crystal & system & functional & remark & harmonic frequency [cm⁻¹] \\
\hline
α-cristobalite SiO2(101) with 4.9 single silanols per nm² & band of the Si-O stretch of OH bonded to Si (one mode per cell) at the reacting site after the step O-H* + GaMe3 → O-GaMe2* + CH4, 1.6 nm² cell & rev-vdW-DF2 & such values missed their lab check in r2SCAN+rVV10; the product may have lower forms & 890 \\